Relaxed structures from a DFT study of these cases:
- S on Si's site with added H near the interface of pseudomorphic Si0.75Ge0.25 on Si(001)
- S on Si's site near the interface of pseudomorphic Si0.75Ge0.25 on Si(001)

They can include metastable forms and reference structures, such as a clean host or a free molecule. Learned potentials proposed many of the starting structures, and made any amorphous part.

A periodic cell (Ge30HSSi209, charge -1), relaxed in r2SCAN:
241
Lattice="12.174 0 0 0 12.174 0 0 0 32.9198" pbc="T T T"
Si 7.922 0.595 0.694
Si 11.57 1.851 0.701
Si 3.044 3.029 0.715
Si 6.686 4.283 0.695
Ge 10.35 5.472 0.72
Si 1.835 6.682 0.713
Si 5.474 7.921 0.714
Ge 9.126 9.131 0.721
Ge 0.635 10.305 0.698
Si 4.275 11.562 0.721
Ge 0.021 0.023 2.093
Si 3.666 1.214 2.086
Ge 7.316 2.442 2.087
Si 10.975 3.632 2.111
Si 2.413 4.849 2.065
Si 6.112 6.106 2.061
Si 9.756 7.307 2.125
Si 1.237 8.477 2.114
Si 4.863 9.737 2.094
Si 8.48 10.977 2.094
Ge 4.254 5.499 3.442
Si 7.916 6.712 3.441
Si 1.871 0.612 3.471
Si 5.475 1.8 3.465
Si 9.168 3.033 3.48
Si 0.609 4.278 3.462
Si 11.586 7.897 3.48
Si 3.045 9.138 3.471
Si 6.677 10.356 3.465
Ge 10.313 11.57 3.501
Si 6.095 0.007 4.841
Si 3.619 7.322 4.843
Si 7.303 8.52 4.792
Si 10.98 9.713 4.831
Si 2.473 10.977 4.827
Si 9.727 1.248 4.893
Ge 1.216 2.438 4.869
Ge 4.875 3.63 4.877
Ge 8.538 4.882 4.855
Si 0.011 6.081 4.858
Si 7.895 0.647 6.223
Si 1.828 6.691 6.225
Ge 5.487 7.893 6.205
Ge 9.141 9.087 6.204
Ge 0.626 10.375 6.224
Si 4.267 11.622 6.202
Si 11.54 1.834 6.268
Si 3.036 3.057 6.282
Si 6.711 4.261 6.262
Si 10.387 5.473 6.252
Si 0.003 0.037 7.64
Si 3.662 1.234 7.617
Si 7.31 2.448 7.617
Si 10.964 3.66 7.635
Si 2.436 4.886 7.621
Si 6.088 6.064 7.622
Si 9.729 7.257 7.619
Si 1.216 8.507 7.583
Ge 4.889 9.795 7.6
Ge 8.544 10.983 7.613
Si 1.836 0.645 8.983
Si 5.483 1.867 8.974
Si 9.131 3.045 8.99
Si 0.618 4.28 8.995
Si 4.269 5.461 8.981
Si 7.91 6.66 8.973
Ge 11.561 7.927 9
Ge 3.012 9.156 8.998
Si 6.717 10.368 9
Si 10.379 11.588 9.02
Ge 6.123 0.043 10.371
Si 9.733 1.228 10.359
Si 1.259 2.47 10.353
Si 4.878 3.663 10.37
Si 8.493 4.856 10.351
Si 0.031 6.089 10.381
Ge 3.664 7.28 10.404
Ge 7.319 8.515 10.372
Si 10.956 9.775 10.406
Si 2.378 11.002 10.364
Ge 11.591 1.818 11.732
Si 3.056 3.084 11.742
Si 6.695 4.272 11.748
Ge 10.325 5.525 11.731
Ge 4.219 11.601 11.747
Si 7.955 0.653 11.782
Si 1.814 6.691 11.787
Si 5.504 7.887 11.788
Si 9.14 9.177 11.773
Si 0.611 10.36 11.762
Si 3.625 1.275 13.122
Si 7.332 2.477 13.131
Si 2.458 4.883 13.139
Si 9.7 7.353 13.134
Si 1.243 8.542 13.116
Si 8.528 10.992 13.138
Si 0.015 12.159 13.145
Ge 10.962 3.675 13.167
Si 6.101 6.074 13.152
Ge 4.868 9.73 13.159
Si 1.839 0.62 14.479
Ge 5.479 1.857 14.52
Si 9.105 3.106 14.54
Si 0.657 4.272 14.504
Si 4.267 5.501 14.521
Si 7.91 6.722 14.521
Ge 11.556 7.969 14.499
Si 3.02 9.124 14.544
Si 6.711 10.393 14.517
Si 10.353 11.586 14.497
Si 2.454 10.997 15.85
Si 6.082 0.001 15.914
Ge 9.724 1.244 15.904
Ge 1.238 2.441 15.91
Si 4.879 3.706 15.919
Si 8.532 4.929 15.926
Ge 0.027 6.085 15.906
Si 3.647 7.311 15.913
Si 7.267 8.554 15.857
Si 10.939 9.802 15.9
Si 9.071 9.194 17.2
Si 0.627 10.439 17.197
Si 7.879 0.623 17.291
Si 11.562 1.857 17.307
Si 3.084 3.071 17.296
Si 6.709 4.299 17.277
Si 10.368 5.5 17.316
Si 1.851 6.691 17.308
Si 5.476 7.935 17.264
Si 4.249 11.571 17.263
Si 9.665 7.382 18.534
Si 1.283 8.616 18.498
Si 12.173 0.019 18.641
Si 3.664 1.222 18.639
Si 7.3 2.463 18.64
Si 6.128 6.124 18.642
Si 4.829 9.738 18.636
Si 8.493 10.971 18.638
Si 10.967 3.671 18.675
Si 2.458 4.87 18.677
S 11.35 8.61 19.48
Si 1.846 0.576 20
Si 5.484 1.831 20.009
Si 9.118 3.08 20.008
Si 0.655 4.181 20.031
Si 4.297 5.486 20.016
Si 7.961 6.736 20.029
Si 3.011 9.105 20.018
Si 6.671 10.35 20.003
Si 10.308 11.653 19.991
H 11.869 6.975 20.71
Si 6.087 0.001 21.369
Si 9.721 1.269 21.374
Si 1.246 2.369 21.384
Si 4.88 3.65 21.375
Si 8.535 4.89 21.384
Si 3.644 7.283 21.382
Si 7.289 8.536 21.377
Si 10.882 9.88 21.39
Si 2.446 10.936 21.37
Si 0.085 5.839 21.561
Si 7.917 0.598 22.73
Si 11.57 1.801 22.735
Si 3.061 3.024 22.74
Si 6.708 4.256 22.734
Si 5.472 7.905 22.736
Si 9.128 9.099 22.727
Si 0.614 10.303 22.706
Si 4.266 11.554 22.732
Si 10.342 5.4 22.806
Si 1.882 6.638 22.802
Si 3.66 1.198 24.1
Si 7.309 2.418 24.098
Si 10.953 3.588 24.148
Si 2.476 4.824 24.145
Si 6.093 6.076 24.097
Si 9.754 7.277 24.096
Si 1.223 8.489 24.091
Si 4.872 9.729 24.096
Si 8.533 10.939 24.086
Si 12.171 12.132 24.074
Si 1.825 0.587 25.448
Si 5.485 1.809 25.461
Si 9.123 2.999 25.488
Si 0.619 4.237 25.475
Si 4.292 5.453 25.486
Si 7.923 6.684 25.455
Si 11.572 7.897 25.46
Si 3.045 9.121 25.452
Si 6.703 10.336 25.455
Si 10.353 11.542 25.454
Si 9.74 1.18 26.837
Si 1.225 2.409 26.825
Si 4.89 3.627 26.834
Si 8.526 4.851 26.819
Si 0.006 6.071 26.823
Si 3.657 7.293 26.813
Si 7.312 8.509 26.815
Si 10.962 9.722 26.82
Si 2.44 10.945 26.816
Si 6.091 12.156 26.819
Si 7.911 0.583 28.189
Si 11.571 1.81 28.185
Si 3.052 3.028 28.18
Si 6.708 4.243 28.19
Si 10.351 5.461 28.179
Si 1.834 6.687 28.177
Si 5.484 7.902 28.17
Si 9.135 9.118 28.178
Si 0.616 10.337 28.176
Si 4.262 11.557 28.178
Si 3.658 1.208 29.546
Si 7.311 2.415 29.548
Si 10.963 3.639 29.545
Si 2.443 4.861 29.536
Si 6.085 6.075 29.537
Si 9.738 7.289 29.534
Si 1.227 8.514 29.538
Si 4.877 9.726 29.531
Si 8.525 10.939 29.549
Si 0.011 12.16 29.541
Si 1.834 0.601 30.905
Si 5.481 1.818 30.912
Si 9.134 3.029 30.905
Si 0.622 4.256 30.898
Si 4.262 5.473 30.907
Si 7.908 6.689 30.893
Si 11.569 7.9 30.885
Si 3.059 9.119 30.897
Si 6.694 10.338 30.901
Si 10.357 11.562 30.897
Si 8.502 4.859 32.245
Si 10.96 9.726 32.23
Si 2.479 10.953 32.249
Si 9.751 1.209 32.27
Si 1.226 2.431 32.263
Si 4.864 3.647 32.269
Si 0.025 6.09 32.251
Si 3.656 7.298 32.272
Si 7.28 8.506 32.252
Si 6.093 12.163 32.267

A periodic cell (Ge30HSSi209, net moment 1 μB), relaxed in r2SCAN:
241
Lattice="12.174 0 0 0 12.174 0 0 0 32.9198" pbc="T T T"
Si 7.914 0.599 0.694
Si 11.562 1.854 0.7
Si 3.037 3.031 0.718
Si 6.68 4.286 0.696
Ge 10.344 5.475 0.72
Si 1.828 6.684 0.716
Si 5.468 7.923 0.714
Ge 9.121 9.134 0.719
Ge 0.627 10.309 0.698
Si 4.268 11.564 0.722
Ge 0.017 0.027 2.093
Si 3.663 1.216 2.086
Ge 7.314 2.445 2.088
Si 10.972 3.635 2.111
Si 2.411 4.851 2.067
Si 6.109 6.108 2.062
Si 9.755 7.311 2.123
Si 1.234 8.482 2.113
Si 4.861 9.739 2.093
Si 8.477 10.98 2.092
Ge 4.254 5.498 3.444
Si 7.917 6.713 3.441
Si 1.869 0.611 3.472
Si 5.475 1.799 3.465
Si 9.168 3.032 3.48
Si 0.609 4.276 3.464
Si 11.586 7.897 3.479
Si 3.045 9.137 3.471
Si 6.676 10.355 3.464
Ge 10.312 11.57 3.5
Si 6.098 0.006 4.842
Si 3.622 7.322 4.844
Si 7.306 8.521 4.793
Si 10.983 9.714 4.831
Si 2.475 10.977 4.829
Si 9.731 1.247 4.895
Ge 1.22 2.437 4.871
Ge 4.879 3.629 4.879
Ge 8.542 4.882 4.855
Si 0.015 6.081 4.858
Si 7.899 0.644 6.223
Si 1.833 6.686 6.226
Ge 5.492 7.891 6.204
Ge 9.147 9.085 6.203
Ge 0.63 10.37 6.225
Si 4.272 11.619 6.203
Si 11.547 1.828 6.27
Si 3.042 3.053 6.284
Si 6.718 4.258 6.262
Si 10.394 5.469 6.251
Si 0.014 0.032 7.643
Si 3.671 1.23 7.62
Si 7.319 2.446 7.618
Si 10.975 3.655 7.634
Si 2.445 4.883 7.623
Si 6.098 6.062 7.621
Si 9.74 7.255 7.616
Si 1.224 8.503 7.584
Ge 4.898 9.791 7.6
Ge 8.555 10.982 7.612
Si 1.849 0.635 8.989
Si 5.494 1.862 8.977
Si 9.145 3.034 8.99
Si 0.629 4.271 8.998
Si 4.281 5.456 8.981
Si 7.924 6.655 8.969
Ge 11.571 7.92 9.001
Ge 3.023 9.149 8.999
Si 6.729 10.363 8.998
Si 10.39 11.581 9.022
Si 8.514 4.85 10.344
Ge 6.141 0.037 10.371
Si 9.749 1.22 10.367
Si 1.27 2.46 10.355
Si 4.891 3.66 10.371
Si 0.046 6.082 10.38
Ge 3.682 7.276 10.404
Ge 7.339 8.511 10.368
Si 10.972 9.768 10.407
Si 2.4 10.992 10.372
Ge 11.607 1.806 11.742
Si 3.068 3.074 11.741
Si 6.721 4.26 11.738
Ge 10.343 5.514 11.73
Si 7.971 0.637 11.789
Si 1.831 6.68 11.786
Si 5.527 7.879 11.784
Si 9.158 9.166 11.774
Si 0.627 10.351 11.763
Ge 4.248 11.588 11.753
Si 3.645 1.266 13.12
Si 7.349 2.468 13.126
Si 2.469 4.873 13.143
Si 6.141 6.065 13.137
Si 9.724 7.343 13.134
Si 1.265 8.534 13.114
Si 8.552 10.977 13.149
Ge 10.977 3.668 13.173
Ge 4.917 9.721 13.168
Si 0.031 12.144 13.156
Si 1.862 0.611 14.478
Ge 5.5 1.839 14.514
Si 9.118 3.09 14.543
Si 0.665 4.269 14.521
Si 4.313 5.472 14.489
Si 7.939 6.708 14.525
Ge 11.58 7.955 14.499
Si 3.055 9.119 14.526
Si 10.373 11.562 14.515
Si 6.762 10.359 14.553
Si 3.73 7.294 15.845
Si 2.491 10.991 15.838
Ge 9.739 1.228 15.904
Ge 1.247 2.426 15.911
Si 4.892 3.686 15.912
Si 8.54 4.91 15.925
Ge 0.053 6.093 15.925
Si 7.361 8.522 15.914
Si 10.991 9.781 15.917
Si 6.113 12.165 15.91
Si 1.952 6.698 17.229
Si 0.68 10.422 17.195
Si 7.901 0.606 17.296
Si 11.573 1.827 17.309
Si 3.088 3.064 17.294
Si 6.711 4.278 17.278
Si 10.37 5.479 17.313
Si 5.515 7.924 17.255
Si 9.183 9.147 17.293
Si 4.283 11.574 17.257
Si 1.475 8.621 18.444
Si 3.673 1.22 18.634
Si 7.3 2.441 18.642
Si 2.434 4.885 18.643
Si 6.037 6.08 18.633
Si 9.597 7.26 18.636
Si 4.934 9.762 18.619
Si 8.539 10.961 18.644
Si 0.035 12.168 18.637
Si 10.939 3.641 18.658
H 0.317 8.23 19.262
Si 1.839 0.632 20
Si 5.482 1.828 20.011
Si 9.118 3.021 20.017
Si 0.587 4.292 19.986
Si 4.236 5.475 20.017
Si 7.823 6.664 20.021
Si 3.13 9.172 19.984
Si 6.727 10.354 20.009
Si 10.378 11.534 19.984
S 10.876 7.68 20.525
Si 2.441 10.964 21.349
Si 9.74 1.179 21.369
Si 1.2 2.461 21.363
Si 4.857 3.649 21.373
Si 8.499 4.85 21.379
Si 3.639 7.321 21.351
Si 7.281 8.517 21.381
Si 6.084 12.172 21.369
Si 12.125 5.987 21.487
Si 10.857 9.784 21.483
Si 7.904 0.598 22.737
Si 11.556 1.814 22.726
Si 3.026 3.05 22.727
Si 6.677 4.252 22.742
Si 1.81 6.725 22.716
Si 5.452 7.914 22.739
Si 0.617 10.318 22.708
Si 4.251 11.568 22.73
Si 10.293 5.412 22.804
Si 9.052 9.143 22.808
Si 3.633 1.219 24.089
Si 7.289 2.424 24.097
Si 10.928 3.599 24.136
Si 2.406 4.879 24.077
Si 6.069 6.085 24.096
Si 9.714 7.291 24.111
Si 1.204 8.52 24.106
Si 4.849 9.743 24.098
Si 8.473 10.972 24.144
Si 12.157 12.15 24.072
Si 1.808 0.598 25.447
Si 4.237 5.478 25.449
Si 5.459 1.819 25.454
Si 9.1 3.013 25.486
Si 0.593 4.256 25.454
Si 7.89 6.686 25.469
Si 11.547 7.906 25.462
Si 3.03 9.132 25.462
Si 6.653 10.35 25.488
Si 10.336 11.559 25.459
Si 6.055 0.004 26.835
Si 9.726 1.198 26.84
Si 1.209 2.43 26.811
Si 4.854 3.65 26.808
Si 8.503 4.857 26.826
Si 12.161 6.08 26.82
Si 3.639 7.302 26.814
Si 7.288 8.517 26.826
Si 10.945 9.735 26.821
Si 2.421 10.958 26.819
Si 7.893 0.595 28.188
Si 11.559 1.827 28.181
Si 3.034 3.039 28.173
Si 6.676 4.252 28.18
Si 10.333 5.47 28.178
Si 1.816 6.694 28.175
Si 5.464 7.904 28.178
Si 9.118 9.128 28.181
Si 0.599 10.346 28.177
Si 4.236 11.567 28.191
Si 12.172 0 29.537
Si 3.639 1.223 29.549
Si 7.29 2.428 29.543
Si 10.95 3.651 29.546
Si 2.43 4.869 29.534
Si 6.069 6.079 29.54
Si 9.726 7.298 29.534
Si 1.214 8.522 29.537
Si 4.861 9.732 29.535
Si 8.51 10.951 29.548
Si 1.819 0.609 30.907
Si 5.468 1.824 30.912
Si 9.119 3.037 30.9
Si 0.611 4.263 30.899
Si 4.248 5.476 30.907
Si 7.896 6.693 30.892
Si 11.558 7.906 30.885
Si 3.045 9.123 30.899
Si 6.681 10.343 30.902
Si 10.345 11.571 30.894
Si 8.494 4.865 32.246
Si 10.952 9.735 32.228
Si 2.47 10.96 32.249
Si 9.74 1.218 32.267
Si 1.216 2.438 32.264
Si 4.855 3.652 32.272
Si 0.017 6.097 32.252
Si 3.647 7.302 32.274
Si 7.272 8.511 32.252
Si 6.084 12.169 32.267

A periodic cell (Ge30HSSi209, charge +1), relaxed in r2SCAN:
241
Lattice="12.174 0 0 0 12.174 0 0 0 32.9198" pbc="T T T"
Si 7.926 0.589 0.696
Si 11.577 1.842 0.7
Si 3.049 3.022 0.716
Si 6.69 4.276 0.695
Ge 10.354 5.465 0.72
Si 1.839 6.674 0.714
Si 5.478 7.913 0.713
Ge 9.131 9.124 0.721
Ge 0.639 10.299 0.698
Si 4.28 11.555 0.722
Ge 0.024 0.016 2.094
Si 3.668 1.208 2.085
Ge 7.319 2.435 2.087
Si 10.979 3.625 2.109
Si 2.417 4.842 2.065
Si 6.114 6.099 2.061
Si 9.76 7.3 2.124
Si 1.24 8.472 2.112
Si 4.867 9.729 2.092
Si 8.483 10.97 2.094
Ge 4.256 5.494 3.442
Si 7.918 6.707 3.44
Si 1.871 0.607 3.471
Si 5.477 1.795 3.464
Si 9.17 3.027 3.478
Si 0.611 4.272 3.462
Si 11.588 7.892 3.478
Si 3.048 9.133 3.469
Si 6.679 10.35 3.464
Ge 10.315 11.565 3.5
Si 6.095 0.002 4.841
Si 3.62 7.319 4.842
Si 7.304 8.516 4.792
Si 10.981 9.709 4.831
Si 2.473 10.973 4.827
Si 9.727 1.243 4.893
Ge 1.216 2.434 4.87
Ge 4.876 3.626 4.876
Ge 8.539 4.877 4.853
Si 0.012 6.077 4.856
Si 7.893 0.645 6.222
Si 10.387 5.47 6.249
Si 1.828 6.688 6.223
Ge 5.487 7.891 6.204
Ge 9.141 9.085 6.202
Ge 0.625 10.372 6.223
Si 4.267 11.619 6.201
Si 11.538 1.832 6.268
Si 3.035 3.055 6.281
Si 6.712 4.258 6.259
Si 0.001 0.035 7.637
Si 3.66 1.232 7.615
Si 7.307 2.446 7.616
Si 10.96 3.659 7.635
Si 2.434 4.885 7.619
Si 6.087 6.061 7.619
Si 9.728 7.255 7.616
Si 1.215 8.505 7.58
Ge 4.889 9.793 7.598
Ge 8.543 10.982 7.611
Si 1.833 0.645 8.98
Si 5.479 1.866 8.974
Si 9.125 3.045 8.992
Si 0.615 4.28 8.994
Si 4.267 5.459 8.979
Si 7.908 6.66 8.97
Ge 11.559 7.928 8.996
Ge 3.011 9.155 8.994
Si 6.715 10.368 8.998
Si 10.377 11.587 9.018
Si 1.255 2.47 10.349
Ge 6.121 0.043 10.371
Si 9.732 1.229 10.359
Si 4.873 3.663 10.37
Si 8.485 4.858 10.353
Si 0.028 6.09 10.377
Ge 3.663 7.281 10.399
Ge 7.317 8.515 10.368
Si 10.955 9.774 10.403
Si 2.376 11.002 10.359
Ge 11.589 1.82 11.73
Si 3.049 3.083 11.74
Ge 10.321 5.525 11.726
Ge 4.215 11.602 11.743
Si 7.951 0.656 11.781
Si 6.684 4.275 11.753
Si 1.811 6.691 11.781
Si 5.501 7.888 11.784
Si 9.136 9.178 11.767
Si 0.609 10.363 11.757
Si 3.622 1.275 13.121
Si 7.327 2.482 13.132
Si 2.45 4.886 13.139
Si 9.693 7.354 13.127
Si 1.242 8.544 13.11
Si 8.525 10.994 13.135
Si 0.012 12.161 13.142
Ge 10.957 3.678 13.165
Si 6.087 6.081 13.159
Ge 4.865 9.732 13.152
Si 1.834 0.623 14.478
Ge 5.474 1.857 14.517
Si 9.104 3.107 14.543
Si 0.65 4.274 14.506
Si 4.25 5.502 14.534
Si 7.904 6.723 14.518
Ge 11.55 7.973 14.486
Si 3.018 9.126 14.539
Si 6.706 10.397 14.51
Si 10.35 11.591 14.491
Si 7.26 8.557 15.846
Si 2.456 11 15.842
Si 6.081 0.002 15.909
Ge 9.723 1.245 15.903
Ge 1.238 2.444 15.907
Si 4.874 3.704 15.918
Si 8.524 4.929 15.925
Ge 0.019 6.097 15.895
Si 3.635 7.322 15.922
Si 10.938 9.802 15.885
Si 9.066 9.2 17.189
Si 0.62 10.45 17.188
Si 7.875 0.624 17.285
Si 11.563 1.862 17.299
Si 3.082 3.069 17.295
Si 6.705 4.292 17.274
Si 10.373 5.491 17.309
Si 1.827 6.691 17.324
Si 5.477 7.931 17.26
Si 4.25 11.573 17.258
Si 9.659 7.383 18.532
Si 1.254 8.639 18.531
Si 0.001 0.031 18.641
Si 3.667 1.222 18.638
Si 7.3 2.459 18.639
Si 6.124 6.117 18.636
Si 4.83 9.735 18.626
Si 8.482 10.974 18.635
Si 10.972 3.67 18.68
Si 2.461 4.869 18.683
S 11.332 8.638 19.454
Si 1.848 0.581 19.999
Si 5.488 1.826 20.008
Si 9.122 3.073 20.004
Si 0.659 4.177 20.037
Si 4.306 5.477 20.017
Si 7.952 6.724 20.037
Si 3.019 9.103 20.038
Si 6.663 10.348 20
Si 10.306 11.659 19.981
H 11.895 6.984 20.728
Si 10.917 9.864 21.346
Si 6.091 -0.001 21.369
Si 9.724 1.269 21.379
Si 1.251 2.367 21.389
Si 4.888 3.642 21.379
Si 8.545 4.876 21.385
Si 3.655 7.269 21.385
Si 7.288 8.534 21.369
Si 2.458 10.946 21.369
Si 0.097 5.839 21.565
Si 7.921 0.592 22.731
Si 11.577 1.794 22.737
Si 3.07 3.015 22.744
Si 6.715 4.246 22.737
Si 5.482 7.893 22.739
Si 9.147 9.073 22.706
Si 0.638 10.285 22.704
Si 4.28 11.547 22.738
Si 10.352 5.387 22.806
Si 1.897 6.622 22.812
Si 3.67 1.19 24.102
Si 7.318 2.411 24.102
Si 6.102 6.064 24.101
Si 9.768 7.264 24.098
Si 1.233 8.474 24.099
Si 4.884 9.719 24.095
Si 8.557 10.93 24.072
Si 12.171 12.122 24.076
Si 10.963 3.578 24.153
Si 2.489 4.809 24.155
Si 1.832 0.571 25.441
Si 6.724 10.316 25.441
Si 5.495 1.799 25.462
Si 9.132 2.99 25.489
Si 0.627 4.225 25.479
Si 4.304 5.441 25.491
Si 7.932 6.672 25.455
Si 11.581 7.885 25.465
Si 3.057 9.11 25.454
Si 10.362 11.531 25.46
Si 9.749 1.172 26.84
Si 1.23 2.393 26.823
Si 4.901 3.615 26.84
Si 8.535 4.84 26.821
Si 0.015 6.059 26.827
Si 3.667 7.282 26.816
Si 7.324 8.497 26.815
Si 10.971 9.711 26.824
Si 2.448 10.933 26.815
Si 6.112 12.142 26.81
Si 7.921 0.573 28.191
Si 11.579 1.798 28.188
Si 3.06 3.013 28.18
Si 6.717 4.232 28.194
Si 10.358 5.451 28.182
Si 1.843 6.677 28.179
Si 5.494 7.892 28.171
Si 9.144 9.108 28.183
Si 0.625 10.326 28.178
Si 4.278 11.542 28.171
Si 3.672 1.194 29.541
Si 7.32 2.405 29.55
Si 10.97 3.629 29.547
Si 2.449 4.847 29.534
Si 6.093 6.065 29.537
Si 9.746 7.278 29.537
Si 1.234 8.503 29.539
Si 4.886 9.715 29.53
Si 0.019 12.15 29.543
Si 8.533 10.93 29.551
Si 1.844 0.589 30.902
Si 5.489 1.809 30.911
Si 9.142 3.019 30.906
Si 0.628 4.247 30.899
Si 4.267 5.462 30.903
Si 7.914 6.68 30.894
Si 11.575 7.891 30.887
Si 3.066 9.109 30.896
Si 6.701 10.329 30.901
Si 10.364 11.553 30.899
Si 8.507 4.85 32.246
Si 10.965 9.718 32.232
Si 2.485 10.944 32.25
Si 9.757 1.2 32.271
Si 1.234 2.421 32.26
Si 4.869 3.638 32.27
Si 0.03 6.081 32.252
Si 3.66 7.288 32.271
Si 7.286 8.498 32.254
Si 6.099 12.155 32.268
